Crystal	Space group	Case	lab value	Functional	Remark	net magnetization [μB per atom]
Fe	I4/mmm	-	Fe (bct, I4/mmm): saturation moment per atom 2.2 μB (40 K, 0.8 nm film on MgO(001), Au capped, polarised neutron reflection)	PW91	-	0.00
ZnMn2S3	C2/c	-	-	vdW-DF2	not the ground state	1.50
TaMoIr3Co3	Pm	-	-	GGA-PBE	-	0.10
PdNi2Co	Cmmm	-	-	GGA-PBE	-	0.86
VHfO4	Cmmm	ε_biax = +3% in the (001) plane, all other strains zero	-	AM05	-	0.17
NiCo5HfGe6	Cmm2	-	-	WC	doubtful: the result may owe much to the strain of another method's geometry	0.04
Mn2AsCl	P4mm	+2.4% biaxial strain in the (001) plane	-	PBEsol+SOC	-	0.00
CuSn3O4	Pmm2	at 4.5 GPa	-	PBE+D3(BJ)	-	0.02
CoNi3Al4	Im-3m	+1% biaxial strain in the (001) plane	-	GGA-PBEsol	-	0.10
NiRhCo2	P3m1	on the lattice of RuRhCo2	-	revPBE	-	1.19
Co21Zr2B6	Fm-3m	-	-	LDA	-	0.62
GaMo4Se8	F-43m	+1% isotropic strain within the (111) plane	-	r²SCAN	doubtful: the cells may differ in a second way, such as a distortion that only some of them made, so their differences needn't come from the stated change	0.08